1. conversion of surface-bound cyclo[C(C(CH)(CH$_2$))CCHC(CH$_3$)CHCH] to cyclo[C(C(CH)(CH$_2$))CCHC(CH$_2$)CHCH] by O adatoms, with OH* as co-product, on Ru(10-15): harmonic transition-state theory on RPBE//rev-vdW-DF2 log10 of the forward rate coefficient in s⁻¹ per surface site at 200 °C, for unit coverages of the reactants -4.1, log10 of the forward rate coefficient in s⁻¹ per surface site at 300 °C, for unit coverages of the reactants -1.1, log10 of the forward rate coefficient in s⁻¹ per surface site at 400 °C, for unit coverages of the reactants 1.0, log10 of the backward rate constant in site⁻¹ s⁻¹ at 300 °C and unit coverages -0.7
2. the reaction CCHCC* → CHC* + C2* on Mo(110): harmonic transition-state theory on rev-vdW-DF2 (remark: this method missed its lab check on barriers) log10 k$_{fwd}$ (s⁻¹) at 200 °C 10.0, log10 k$_{fwd}$ (s⁻¹) at 300 °C 10.5, log10 k$_{fwd}$ (s⁻¹) at 400 °C 10.9, log10 of the backward rate constant in site⁻¹ s⁻¹ at 300 °C and unit coverages 1.4
3. decomposition of surface-bound C$_2$H$_5$ to surface-bound CH$_3$CH and hydrogen adatom on Ir(211): harmonic transition-state theory on RPBE//rev-vdW-DF2 log10 k$_{fwd}$ (s⁻¹) at 200 °C 12.4, log10 k$_{fwd}$ (s⁻¹) at 300 °C 12.5, log10 k$_{fwd}$ (s⁻¹) at 400 °C 12.6, log10 of the backward rate constant in site⁻¹ s⁻¹ at 300 °C and unit coverages 7.0
4. elementary step Co(CO)(NO)* → Co(NO)* + CO* on CoSi$_2$(110) with mixed Co/Si termination: harmonic transition-state theory on r²SCAN+rVV10//rev-vdW-DF2 (remark: the same calculation in rev-vdW-DF2 missed its lab check on barriers; the surface itself rearranges; the saddle is mainly another motion than the bond's breaking) log10 k$_{fwd}$ (s⁻¹) at 200 °C 11.1, log10 k$_{fwd}$ (s⁻¹) at 300 °C 11.3, log10 k$_{fwd}$ (s⁻¹) at 400 °C 11.5, log10 of the backward rate constant in site⁻¹ s⁻¹ at 300 °C and unit coverages 5.5
5. the reaction SiCl2* → SiCl* + Cl* on Ni/Si-terminated NiSi(111) precovered with 3.5 Cl per nm², 1.16 nm² cell: harmonic transition-state theory on rev-vdW-DF2 (remark: this method missed its lab check on clean surfaces' barriers; the saddle has no imaginary mode on a rigid slab; the surface itself rearranges; the layer rearranges into a higher form than its reference, and a lower one may exist) log10 k$_{fwd}$ (s⁻¹) at 200 °C 8.2, log10 k$_{fwd}$ (s⁻¹) at 300 °C 8.9, log10 k$_{fwd}$ (s⁻¹) at 400 °C 9.4, log10 of the backward rate constant in site⁻¹ s⁻¹ at 300 °C and unit coverages 3.8
6. OH* dissociation into H* and O* on the Si-terminated (10-11) surface of hexagonal MoSi$_2$: harmonic transition-state theory on rev-vdW-DF2 (remark: this method missed its lab check on barriers) log10 k$_{fwd}$ (s⁻¹) at 200 °C 5.7, log10 k$_{fwd}$ (s⁻¹) at 300 °C 7.0, log10 k$_{fwd}$ (s⁻¹) at 400 °C 8.0, log10 of the backward rate constant in site⁻¹ s⁻¹ at 300 °C and unit coverages 3.7
7. CH$_3$F* → CH$_3$* + F* on the N-terminated ε-TaN(10-11) surface: harmonic transition-state theory on RPBE//rev-vdW-DF2 (remark: a structure isn't fully relaxed) log10 k$_{fwd}$ (s⁻¹) at 200 °C 10.7, log10 k$_{fwd}$ (s⁻¹) at 300 °C 11.2, log10 k$_{fwd}$ (s⁻¹) at 400 °C 11.5, log10 of the backward rate constant in site⁻¹ s⁻¹ at 300 °C and unit coverages -16.1, log10 of the reactive sticking coefficient at 300 °C -2.0
8. CH$_2$C(O)CHC(C)O(a) → CH$_2$C(O)CHCO(a) + C(a) on the cobalt (0001) surface: harmonic transition-state theory on r²SCAN+rVV10//rev-vdW-DF2 (remark: the same calculation in rev-vdW-DF2 missed its lab check on barriers; its magnetic state may differ from rev-vdW-DF2's) log10 k$_{fwd}$ (s⁻¹) at 200 °C -0.5, log10 k$_{fwd}$ (s⁻¹) at 300 °C 2.0, log10 k$_{fwd}$ (s⁻¹) at 400 °C 3.7, log10 of the backward rate constant in site⁻¹ s⁻¹ at 300 °C and unit coverages 8.1
9. the reaction TiCl2* → TiCl* + Cl* on Si/Ti-terminated C54-TiSi2(131) (axes a < b < c): harmonic transition-state theory on optB88-vdW//rev-vdW-DF2 (remark: the same calculation in rev-vdW-DF2 missed its lab check on barriers; the saddle has no imaginary mode on a rigid slab) log10 k$_{fwd}$ (s⁻¹) at 200 °C 0.4, log10 k$_{fwd}$ (s⁻¹) at 300 °C 2.6, log10 k$_{fwd}$ (s⁻¹) at 400 °C 4.1, log10 of the backward rate constant in site⁻¹ s⁻¹ at 300 °C and unit coverages 9.3
10. decomposition of surface-bound CH$_3$C(CH)OH to surface-bound CH$_3$C(C)OH and hydrogen adatom on Rh(111): harmonic transition-state theory on rev-vdW-DF2 (remark: this method missed its lab check on barriers) log10 k$_{fwd}$ (s⁻¹) at 200 °C 13.0, log10 k$_{fwd}$ (s⁻¹) at 300 °C 13.1, log10 k$_{fwd}$ (s⁻¹) at 400 °C 13.1, log10 of the backward rate constant in site⁻¹ s⁻¹ at 300 °C and unit coverages 7.0
11. AlH(CH$_3$)$_2$F + IrF$_5$ → Ir(CH$_3$)F$_5$ + AlH(CH$_3$)F reaction with all species adsorbed on Al/Ir-terminated IrAl(110): harmonic transition-state theory on rev-vdW-DF2 (remark: this method missed its lab check on barriers; a bond is so stretched that an adsorbate may be little more than its pieces; the barrier may be far too high, as the path may not begin at the reactant's lowest pose; only an estimate, as no saddle converged) log10 of the forward rate coefficient in s⁻¹ per surface site at 200 °C, for unit coverages of the reactants -5.9, log10 of the forward rate coefficient in s⁻¹ per surface site at 300 °C, for unit coverages of the reactants -2.4, log10 of the forward rate coefficient in s⁻¹ per surface site at 400 °C, for unit coverages of the reactants 0.1, log10 of the backward rate constant in site⁻¹ s⁻¹ at 300 °C and unit coverages 4.2
12. the reaction Al(CH3)3Br* → Al(CH3)3* + Br* on Al-terminated Al3Ti(110): harmonic transition-state theory on rev-vdW-DF2 (remark: this method missed its lab check on barriers; only an estimate, as no saddle converged) log10 k$_{fwd}$ (s⁻¹) at 200 °C 11.3, log10 k$_{fwd}$ (s⁻¹) at 300 °C 11.7, log10 k$_{fwd}$ (s⁻¹) at 400 °C 12.0, log10 of the backward rate constant in site⁻¹ s⁻¹ at 300 °C and unit coverages 9.9
13. reaction Ti(N(CH3)2)2(HCl)(NH2)Cl* → Ti(N(CH3)2)2(NH2)Cl* + HCl* on N/Ti-terminated TiN(100): harmonic transition-state theory on rev-vdW-DF2 (remark: this method missed its lab check on barriers; freeing the products takes more than this barrier; only an estimate, as no saddle converged; a reactant or product has no intact minimum) log10 k$_{fwd}$ (s⁻¹) at 200 °C 11.0, log10 k$_{fwd}$ (s⁻¹) at 300 °C 11.3, log10 k$_{fwd}$ (s⁻¹) at 400 °C 11.5
14. decomposition Si$_2$H$_6$* → SiH$_3$SiH$_2$* + H* over Si-terminated IrSi(011), indexed with b < a < c: harmonic transition-state theory on RPBE//rev-vdW-DF2 (remark: it probably has a faster way to split; the reactant is unbound in this method, so this means little) log10 k$_{fwd}$ (s⁻¹) at 200 °C 8.1, log10 k$_{fwd}$ (s⁻¹) at 300 °C 8.8, log10 k$_{fwd}$ (s⁻¹) at 400 °C 9.2
15. the reaction Ti(N(CH3)2)* → Ti(CH3NCH2)* + H* on Al-terminated γ-TiAl(110): harmonic transition-state theory on RPBE//rev-vdW-DF2 (remark: the barrier may be too low, as DFT didn't follow the whole path) log10 k$_{fwd}$ (s⁻¹) at 200 °C 7.1, log10 k$_{fwd}$ (s⁻¹) at 300 °C 8.1, log10 k$_{fwd}$ (s⁻¹) at 400 °C 8.8, log10 of the backward rate constant in site⁻¹ s⁻¹ at 300 °C and unit coverages 6.0
16. MoO$_2$(NH$_2$)Cl$_2$* → MoO$_2$(NH)Cl$_2$* + H* on the Mo/N-terminated β-Mo$_2$N(001) surface: harmonic transition-state theory on rev-vdW-DF2 (remark: this method missed its lab check on barriers) log10 k$_{fwd}$ (s⁻¹) at 200 °C -1.9, log10 k$_{fwd}$ (s⁻¹) at 300 °C 0.9, log10 k$_{fwd}$ (s⁻¹) at 400 °C 2.8, log10 of the backward rate constant in site⁻¹ s⁻¹ at 300 °C and unit coverages 2.7
17. *CH$_3$CH$_2$CH$_2$C → *CH$_3$CH$_2$CHC + *H on RuAl(100) (Al-terminated): harmonic transition-state theory on rev-vdW-DF2 (remark: this method missed its lab check on barriers) log10 k$_{fwd}$ (s⁻¹) at 200 °C 8.0, log10 k$_{fwd}$ (s⁻¹) at 300 °C 8.8, log10 k$_{fwd}$ (s⁻¹) at 400 °C 9.5, log10 of the backward rate constant in site⁻¹ s⁻¹ at 300 °C and unit coverages 8.4
18. decomposition SiF$_3$I* → SiF$_3$* + I* over MnP-structured RhSi (011), Si termination, axes b < a < c: harmonic transition-state theory on optB88-vdW//rev-vdW-DF2 (remark: the same calculation in rev-vdW-DF2 missed its lab check on barriers) log10 k$_{fwd}$ (s⁻¹) at 200 °C 7.5, log10 k$_{fwd}$ (s⁻¹) at 300 °C 8.4, log10 k$_{fwd}$ (s⁻¹) at 400 °C 8.9, log10 of the backward rate constant in site⁻¹ s⁻¹ at 300 °C and unit coverages -3.1, log10 of the reactive sticking coefficient at 300 °C -3.5
19. *Al(CH$_3$)Cl$_2$ → *Al(CH$_3$)Cl + *Cl on Al$_3$Ta(110) (Al-terminated): harmonic transition-state theory on rev-vdW-DF2 (remark: this method missed its lab check on barriers) log10 k$_{fwd}$ (s⁻¹) at 200 °C 7.6, log10 k$_{fwd}$ (s⁻¹) at 300 °C 8.6, log10 k$_{fwd}$ (s⁻¹) at 400 °C 9.2, log10 of the backward rate constant in site⁻¹ s⁻¹ at 300 °C and unit coverages 12.1, log10 of the reactive sticking coefficient at 300 °C 0.0
20. the reaction CH3CHC* → CH2CHC* + H* on Ni-terminated δ-Ni2Si(100) (axes b < a < c): harmonic transition-state theory on r²SCAN+rVV10//rev-vdW-DF2 (remark: the same calculation in rev-vdW-DF2 missed its lab check on barriers) log10 k$_{fwd}$ (s⁻¹) at 200 °C 4.0, log10 k$_{fwd}$ (s⁻¹) at 300 °C 5.5, log10 k$_{fwd}$ (s⁻¹) at 400 °C 6.5, log10 of the backward rate constant in site⁻¹ s⁻¹ at 300 °C and unit coverages 6.7
21. the reaction SiH4* + Br* → SiH3* + HBr* on Si-terminated NbSi2(10-12): harmonic transition-state theory on r²SCAN+rVV10//rev-vdW-DF2 (remark: the same calculation in rev-vdW-DF2 missed its lab check on barriers; the surface itself rearranges; a lower path, on which other bonds change too, may exist; only an estimate, as no saddle converged) log10 of the forward rate coefficient in s⁻¹ per surface site at 200 °C, for unit coverages of the reactants -5.7, log10 of the forward rate coefficient in s⁻¹ per surface site at 300 °C, for unit coverages of the reactants -2.3, log10 of the forward rate coefficient in s⁻¹ per surface site at 400 °C, for unit coverages of the reactants 0.1, log10 of the backward rate constant in site⁻¹ s⁻¹ at 300 °C and unit coverages 7.9
22. elementary step SiHCH3* → SiCH3* + H* at the Co/Si-terminated (100) surface of CoSi: harmonic transition-state theory on RPBE//rev-vdW-DF2 log10 k$_{fwd}$ (s⁻¹) at 200 °C 10.5, log10 k$_{fwd}$ (s⁻¹) at 300 °C 11.1, log10 k$_{fwd}$ (s⁻¹) at 400 °C 11.5
23. the reaction NH2* + O* → NH* + OH* on Al/Ni-terminated NiAl(110): harmonic transition-state theory on r²SCAN+rVV10//rev-vdW-DF2 (remark: the same calculation in rev-vdW-DF2 missed its lab check on barriers; a lower minimum lies just before the saddle) log10 of the forward rate coefficient in s⁻¹ per surface site at 200 °C, for unit coverages of the reactants 3.7, log10 of the forward rate coefficient in s⁻¹ per surface site at 300 °C, for unit coverages of the reactants 5.3, log10 of the forward rate coefficient in s⁻¹ per surface site at 400 °C, for unit coverages of the reactants 6.4
24. reaction SiN* → N* + Si* on Ru/Si-terminated CsCl-type RuSi(110): harmonic transition-state theory on RPBE//rev-vdW-DF2 (remark: the saddle has no imaginary mode on a rigid slab) log10 k$_{fwd}$ (s⁻¹) at 200 °C 0.5, log10 k$_{fwd}$ (s⁻¹) at 300 °C 2.7, log10 k$_{fwd}$ (s⁻¹) at 400 °C 4.2, log10 of the backward rate constant in site⁻¹ s⁻¹ at 300 °C and unit coverages 8.7